Calculations on a (101)-oriented Al$_2$Cu$_6$HfSi$_2$Zn$_2$ surface in Immm with DFT-r2SCAN yield a r²SCAN adsorption energy E$_{ads}$ of molecularly adsorbed NH$_3$ of -1.27 eV.
With DFT-r2SCAN, we obtain for the (100) surface of Ba3SrSi2 in P21/m a r²SCAN adsorption energy E$_{ads}$ of molecularly adsorbed NH$_3$ of -0.58 eV.
With DFT-r2SCAN, we obtain for a (112)-oriented Ba$_5$OSn$_3$ surface in I4/mcm a r²SCAN adsorption energy E$_{ads}$ of molecularly adsorbed NH$_3$ of -0.65 eV.
Calculations on a (131)-oriented CoGe$_2$La surface in Cmcm with DFT-r2SCAN yield a r²SCAN adsorption energy E$_{ads}$ of molecularly adsorbed NH$_3$ of -0.84 eV.
With DFT-r2SCAN, we obtain for a (130)-oriented GeOTh surface in Pmmm a r²SCAN adsorption energy E$_{ads}$ of molecularly adsorbed NH$_3$ of -1.02 eV.
Calculations on a (201)-oriented GeTe$_3$Y$_4$ surface in Cmmm with DFT-r2SCAN yield a r²SCAN adsorption energy E$_{ads}$ of molecularly adsorbed NH$_3$ of -1.03 eV.
With DFT-r2SCAN, we obtain for a (100)-oriented Ba$_5$Ge$_3$O surface in P4/ncc a r²SCAN adsorption energy E$_{ads}$ of molecularly adsorbed NH$_3$ of -0.69 eV.
With DFT-r2SCAN, we obtain for a (100)-oriented CaInNi$_4$ surface in F-43m a r²SCAN adsorption energy E$_{ads}$ of molecularly adsorbed NH$_3$ of -0.87 eV.
With DFT-r2SCAN, we obtain for the (11-3) surface of Y15Ga3TeS11 in P1 a r²SCAN adsorption energy E$_{ads}$ of molecularly adsorbed NH$_3$ of -1.04 eV.
With DFT-r2SCAN, we obtain for the (111) surface of HfGe in Cmcm a r²SCAN adsorption energy E$_{ads}$ of molecularly adsorbed NH$_3$ of -1.09 eV.
Calculations on the (10-10) face of LuBi (lutetium monobismuthide) in P6$_3$/mmc with DFT-r2SCAN yield a r²SCAN adsorption energy E$_{ads}$ of molecularly adsorbed NH$_3$ of -1.28 eV.
With DFT-r2SCAN, we obtain for the (101) surface of TiSn3 in P42/mnm a r²SCAN adsorption energy E$_{ads}$ of molecularly adsorbed NH$_3$ of -1.19 eV.
Calculations on a (110)-oriented Hf$_3$Ni$_3$Sb$_4$ surface in I-43d with DFT-r2SCAN yield a r²SCAN adsorption energy E$_{ads}$ of molecularly adsorbed NH$_3$ of -1.53 eV.
Calculations on a (101)-oriented Ca$_4$GeSi surface in P4/mmm with DFT-r2SCAN yield a r²SCAN adsorption energy E$_{ads}$ of molecularly adsorbed NH$_3$ of -0.76 eV.
Calculations on a (101)-oriented HfOSi surface in P4/nmm with DFT-r2SCAN yield a r²SCAN adsorption energy E$_{ads}$ of molecularly adsorbed NH$_3$ of -1.03 eV.
Calculations on a (130)-oriented C$_4$Cr$_4$U surface in I4/m with DFT-r2SCAN yield a r²SCAN adsorption energy E$_{ads}$ of molecularly adsorbed NH$_3$ of -1.03 eV.
With DFT-r2SCAN, we obtain for a (101)-oriented Fe$_5$Sn$_7$ surface in I4mm a r²SCAN adsorption energy E$_{ads}$ of molecularly adsorbed NH$_3$ of -1.10 eV.
With DFT-r2SCAN, we obtain for a (113)-oriented C$_3$CaHf$_8$N$_7$Sm surface in P2/m a r²SCAN adsorption energy E$_{ads}$ of molecularly adsorbed NH$_3$ of -0.90 eV.
Calculations on the (310) surface of CaY4GaS4 in I4/m with DFT-r2SCAN yield a r²SCAN adsorption energy E$_{ads}$ of molecularly adsorbed NH$_3$ of -0.96 eV.
Calculations on a (112)-oriented Al$_2$Au$_2$U surface in P4/nmm with DFT-r2SCAN yield a r²SCAN adsorption energy E$_{ads}$ of molecularly adsorbed NH$_3$ of -1.14 eV.
With DFT-r2SCAN, we obtain for a (010)-oriented Ca$_2$Ge$_3$Li surface in Pnnm a r²SCAN adsorption energy E$_{ads}$ of molecularly adsorbed NH$_3$ of -0.77 eV.